Compound & Case & Functional & Remark & Average M–F_2c bond length at the lower-vacuum-level surface [angstrom] & Mean Bader partial charge of F with cation coordination number 2 at the lower-vacuum-level termination [e] & Average M–O_3c bond length at the lower-vacuum-level surface [angstrom] & Mean Bader partial charge of O with cation coordination number 3 at the lower-vacuum-level termination [e] \\
\hline
a free-standing (010) film of 6 cation layers cut from monoclinic (P21/c) Hf0.5Zr0.5O2 & Hf and Zr in alternate planes, with 2 × (O replaced by 2 F) on each face per 27 Å² cell & r2SCAN+rVV10 & not checked against measurements & 2.15 & -0.74 & 2.07 & -1.28 \\